According to r²SCAN-L, a two-dimensional (2D) nanosheet of NbSe<sub>5</sub> has an average DOS within approximately ±0.4 eV of the Fermi level of 0.333 states/eV per atom.
At the r²SCAN level, VSn<sub>3</sub>S<sub>8</sub> (R-3m) (remark: doubtful: the run may have ended in a false, metastable or unconverged electronic or spin state) shows an average DOS within approximately ±0.4 eV of the Fermi level of 0.406 states/eV per atom, an electron spin polarization in an energy window around E<sub>F</sub> of 61.56 % and a maximum spin magnetic moment on a single atom of 1.122 μB.
At the LAK level, a neutral missing Sr atom (V<sub>Sr</sub>) in Sr<sub>3</sub>MgO (Pm-3m) (simulation box of 40 atoms) shows an average DOS within approximately ±0.4 eV of the Fermi level of 0.647 states/eV per atom.
At the PBEsol level, Br replacing Se (Br<sub>Se</sub>) in CsCo<sub>2</sub>Se<sub>2</sub> (I4/mmm) (1 of 10 replaced) shows an average DOS within approximately ±0.4 eV of the Fermi level of 0.855 states/eV per atom, an electron spin polarization in an energy window around E<sub>F</sub> of 13.15 %, a total spin moment m<sub>s</sub> of the cell of 9.84 μB and a maximum spin magnetic moment on a single atom of 1.212 μB.
At the r²SCAN+SOC level, a neutral In vacancy (4-fold site) in In2AlN2As (P3m1) (24-atom cell) shows an average DOS within approximately ±0.4 eV of the Fermi level of 0.368 states/eV per atom.
According to r²SCAN, a neutral Zr vacancy in ZrTi3Ge2 (I4mm) (30-atom cell) has an average DOS within approximately ±0.4 eV of the Fermi level of 1.018 states/eV per atom.
According to HSE06, orthorhombic MnAl<sub>6</sub> has an average DOS within approximately ±0.4 eV of the Fermi level of 0.219 states/eV per atom.
At the r²SCAN level, La3Al2 (P4/mbm) shows an average DOS within approximately ±0.4 eV of the Fermi level of 1.128 states/eV per atom.
At the HISS level, Cu replacing Mn (Cu<sub>Mn</sub>) in MnFe<sub>4</sub> (R-3m) (1 of 7 replaced) shows an average DOS within approximately ±0.4 eV of the Fermi level of 0.289 states/eV per atom, an electron spin polarization in an energy window around E<sub>F</sub> of -40.26 %, a total spin moment m<sub>s</sub> of the cell of 100.1 μB and a maximum spin magnetic moment on a single atom of 3.763 μB.
At the PBEsol level, Cu replacing Ir (Cu<sub>Ir</sub>) (site 2 of 2) in VMoIr<sub>6</sub> (P-6m2) (8.33% Cu substitution) shows an average DOS within approximately ±0.4 eV of the Fermi level of 0.618 states/eV per atom.
According to HSE06, N substituting for As in In2AsSb (P4/nmm) (1 in 8) has an average DOS within approximately ±0.4 eV of the Fermi level of 0.287 states/eV per atom.
At the rMS-RPBEl level, I replacing Te (I<sub>Te</sub>) (12-fold site) in Pd<sub>20</sub>Te<sub>7</sub> (R-3) (1 of 14 replaced) shows an average DOS within approximately ±0.4 eV of the Fermi level of 0.452 states/eV per atom.